Computed values

Crystal	Space group	System	Method	Energy difference ΔE with respect to the unstrained lattice [meV/atom]	Mean in-plane stress σ∥ (positive = tensile) [GPa]
TiSi3C4	Pmm2	+1% biaxial strain in the (001) plane, other dimensions held	GFN1-xTB (tight binding)	2.902	4.021